Calculated properties

RbMnC₃N₃ [Fm-3m], cell parameters taken from CsMnC₃N₃ by MN15-L -> net magnetization 0.12 μ_B/atom
Be₃HgS₄ [P-43m] by GGA-PBEsol -> ΔHf -0.79 eV/atom
ScBi₃Fe₂O₉ [C2/m] by HSE (remark: doubtful) -> calculated VBM–CBM gap 0.72 eV
Fe₃Co₂Al₃ [R3m], under 9 GPa pressure by BEEF-vdW -> DOS near EF (about ±0.2 eV) 0.606 states/eV per atom, spin polarisation in the vicinity of the Fermi level 32.31 %, largest local spin magnetic moment μ_spin 2.382 μ_B
Y₆Ga₃O₂ [I4/mmm] by rMS-RPBEl -> volume per atom 22.7 Å³/atom
CaAu₄In₂ [I4/mmm], (100) biaxial strain, ε = -2% by M06-SX -> calculated VBM–CBM gap 0.00 eV
SnGe3C6 [Imm2] by GGA-PBEsol -> volume per atom 11.3 Å³/atom
HfNi2Al5 [I4/mmm] by SCAN (remark: doubtful: it includes the strain energy of another functional's geometry) -> ΔHf -0.63 eV/atom
beta-oxygen [R-3m], (0001) biaxial strain, ε = +2% by HSE06+D3 -> net magnetization 1.00 μ_B/atom
Fe₂InO [I4₁/amd] by GGA-PBEsol (remark: not the ground state) -> net magnetization 0.00 μ_B/atom
ErZrCo₂ [Amm2] by MACE-MPA-0 (machine-learned potential) -> B0 99 GPa
H₅AsCl₂ [Imm2] by LDA -> volume per atom 17.4 Å³/atom
K₂MnGeF₆ [R-3] by HSE -> volume per atom 15.9 Å³/atom
Pd₇PbSb₂ [Fmmm] by LDA -> ΔHf -0.35 eV/atom
Rb₂Ag₂HfSe₄ [C222] by revTPSS (remark: doubtful: it includes the strain energy of another functional's geometry) -> ΔHf -0.97 eV/atom
C22H12S4 [P-1], at 4 GPa by rVV10 (remark: doubtful: the cell isn't fully relaxed) -> average electron effective mass 2.52 m_e
PuPt₂Si₂ [P4/nmm], (001) biaxial strain, ε = +1% by GGA-PBEsol (remark: not the ground state) -> volume per atom 17.2 Å³/atom
TaMoN₂ [Pmm2], Pmm2 chemical order, 33% hetero-pairs by HISS -> calculated VBM–CBM gap 0.00 eV
C₈H₆N₂O₂Te₄ [P-1] by BEEF-vdW -> volume per atom 16.7 Å³/atom
Cu2SiS3 [Cm] by r²SCAN -> ΔHf -0.43 eV/atom
ScCoAlGa [Cmc2₁] by PET-OMat-S (machine-learned potential) (remark: without LO-TO splitting) -> highest-frequency Γ mode without LO–TO splitting 322 cm⁻¹
cubic K₃ScF₆ by HSE -> ΔHf -3.42 eV/atom
BaSr₃Zr₄O₁₂ [P-42m] by GGA-PBEsol -> calculated VBM–CBM gap 3.57 eV
Nb₃Ru₄In [R-3m] by rMS-RPBEl (remark: doubtful: it includes the strain energy of another functional's geometry) -> ΔHf -0.26 eV/atom